With HSEsol+SOC, we obtain for ScZrZn₂(110) surface (P4/mmm) (4.6 Å thick) (remark: doubtful: it includes the strain energy of another functional's geometry) a γ_surf of 1.8 J/m². Calculations on Mn₂Ni₁₂InGa (I4/mmm) with optPBE-vdW (remark: doubtful: it includes the strain energy of another functional's geometry) yield a heat of formation of -0.1 eV/atom. Calculations on LaAuGaAl₂(100) surface (Imm2) (6.5 Å thick) with LDA (remark: doubtful) yield an electronic density of states near the Fermi level (within about 0.2 eV) of 0.534 states/eV per atom. Calculations on As-site Se (site 2 of 3) in InAl₅N₃As₃ (Cm) (1-in-9 replacement) with PBEsol yield a ΔE_sub of -0.6 eV. With r2SCAN, we obtain for Fe₂PtPdNi₂(110) surface (P4/mmm) (7.4 Å thick) a workfunction of 4.7 eV. Calculations on ZrMoGe (Pnma) with PBEsol yield an electronic density of states near the Fermi level (within about 0.4 eV) of 0.483 states/eV per atom. With HSE06, we obtain for In₂MnZr₂S₆(010) surface (C2/m) (16.3 Å thick) (remark: not the ground state) a largest atomic spin magnetic moment of 4.534 Bohr magnetons. With HSE06, we obtain for Sc₂W₂C₃(110) surface (C2/m) (9.1 Å thick) (remark: doubtful: it includes the strain energy of another functional's geometry) a γ_surf of 2.6 J/m². Calculations on the (110) surface of Nb5Mo3 (P4/mmm) (9.1 Å film) with PBEsol yield an electronic density of states near the Fermi level (within about 0.2 eV) of 0.964 states/eV per atom. Calculations on Ga substituting for Si in Mn5Si3-type Zr5Si3 (P63/mcm) (1 in 12) with LDA yield an electronic density of states near the Fermi level (within about 0.4 eV) of 0.539 states/eV per atom. Calculations on LaScNi₂Sn₂(101̄0) surface (P3̄m1) (7.6 Å thick) with r2SCAN yield a workfunction of 4.6 eV. Calculations on a (010) slab of MgSc₃Zn (t_film ≈ 10 Å, surface ∥ parent {001}_tet, Li replacing the outermost Sc) with HSE06 yield a calculated VBM–CBM gap of 0.0 eV. With MACE-MPA-0 (machine-learned potential), we obtain for a neutral Ni-site vacancy (next to 8 Ni and 2 P) in HfNi₁₁P (C2/m) (26-atom supercell, referenced to the pure elements) a ΔEf of 0.6 eV. With PBEsol, we obtain for ZrTiPdIn(110) surface (P4mm) (8.5 Å thick) an electronic density of states near the Fermi level (within about 0.2 eV) of 1.111 states/eV per atom. With HSE06, we obtain for Si-site S (site 2 of 2) in B₃Si (Imma) (1-in-8 replacement) a ΔE_sub of -0.3 eV. Calculations on V₈Au (I4/mmm) with PBEsol yield an electronic density of states near the Fermi level (within about 0.2 eV) of 0.988 states/eV per atom. With PBEsol, we obtain for BaEuH₂Cl₂ (Imma) a modulus of rigidity (Hill average) of 21.75 GPa, a Young's modulus (Voigt–Reuss–Hill average) of 55.25 GPa, a maximum zone-centre phonon frequency ω_max of the modelled cell of 926.9 cm-1, a largest atomic spin magnetic moment of 6.737 Bohr magnetons, an alloy formation enthalpy from the P4/nmm parent compounds EuHCl and BaHCl of 25.08 meV/atom and a VRH Poisson's ratio of 0.270. With r2SCAN, we obtain for neutral antisite Rh on the Ge sublattice in RhPtGe (F4̄3m) (cell size N_atoms = 24) an electronic density of states near the Fermi level (within about 0.4 eV) of 0.532 states/eV per atom. Calculations on Pd substituting for Co (site 2 of 2) in Co2Si (Pnma) (1 in 16) with HSE06 yield an electronic density of states near the Fermi level (within about 0.4 eV) of 0.273 states/eV per atom, a degree of spin polarisation around EF of -12.67 %, a net magnetic moment of the simulation cell (spin only) of 14.56 Bohr magnetons and a largest atomic spin magnetic moment of 1.566 Bohr magnetons. With HSE06, we obtain for PtAuAg₂(010) surface (C2/m) (5.6 Å thick) a workfunction of 4.5 eV. With SevenNet-l3i5 (machine-learned potential), we obtain for AlW₄ (I4/m) an atomic volume of 16 Å^3/atom. Calculations on a neutral La-site vacancy in CaLaAgSe₃ (Cmcm) (cell size N_atoms = 36) with r2SCAN (remark: doubtful: the cell's symmetry or starting geometry may have kept it from a lower structure) yield a calculated largest energy gap near the Fermi level of 1.852 eV and a calculated electronic gap between occupied and empty levels of 0.000 eV. Calculations on FeNiSe4 (C2/m) with r2SCAN (remark: doubtful: it includes the strain energy of another functional's geometry) yield a heat of formation of -0.3 eV/atom. With HSE06, we obtain for a (112̄0) slab of radium oxide (~12 Å thick, outermost Ra replaced by Sr) an ionisation energy of 3.2 eV.